Calculated properties

KGeTaO5 [#15] by r2SCAN -> magnetic moment per atom 0.00 μ_B/atom
Si2B3O7N [#155] by r2SCAN -> cell volume per atom 11.4 Å³ per atom
TlBiS4 [#73], temperature: 900, bands: hse06, carriers: electrons, doping: 19 by strained cells' stresses (r2SCAN+rVV10) -> longitudinal (P-wave) modulus fed into AMSET 63 GPa
NbSI3 [#5] by r2SCAN+D4 -> ρ 4.58 g cm⁻³
Tb2BeGe2 [#127] by r2SCAN -> ρ 7.74 g cm⁻³, ΔE vs. competing phases 218 meV/atom, DOS at the Fermi level 0.30 per eV per atom
HfTiSn2O6 [#146] by r2SCAN -> calculated Eg 1.70 eV
CaDyLuTa2WN6 [C2221], (312) surface by r2SCAN (remark: may be polar) -> γ_surf 2.14 J/m²
2H-MoSe2 [#194] by HSE06 with spin-orbit coupling -> calculated Eg 1.34 eV [expt.: band gap = 1.1 eV (2H, indirect, bulk)]